* BaCa4Te5 [R-3m], compare: mixture: BEEF-vdW against the same mixture relaxed again reaction energy for formation from competing phases with the BEEF-vdW functional 17 meV/atom
* SnSb2O7 [#15], compare: mixture: BEEF-vdW against the same mixture relaxed again reaction energy for formation from competing phases with the BEEF-vdW functional -3 meV/atom
* Ta3N4 [P21/m], compare: mixture: BEEF-vdW against the same mixture relaxed again reaction energy for formation from competing phases with the BEEF-vdW functional -6 meV/atom
* VBSeS3 [#12], compare: mixture: BEEF-vdW against the same mixture relaxed again (remark: relaxed again to a volume 10% larger than its try's) reaction energy for formation from competing phases with the BEEF-vdW functional 21 meV/atom
* ScSbS3 [Pnma], compare: mixture: BEEF-vdW against the same mixture relaxed again reaction energy for formation from competing phases with the BEEF-vdW functional -4 meV/atom
* Ir2VO7 [#9], compare: mixture: BEEF-vdW against the same mixture relaxed again reaction energy for formation from competing phases with the BEEF-vdW functional 48 meV/atom
* TiCu3Si3 [Amm2], compare: mixture: BEEF-vdW against the same mixture relaxed again reaction energy for formation from competing phases with the BEEF-vdW functional 42 meV/atom
* Mg5B4 [#164], compare: mixture: BEEF-vdW against the same mixture relaxed again reaction energy for formation from competing phases with the BEEF-vdW functional 15 meV/atom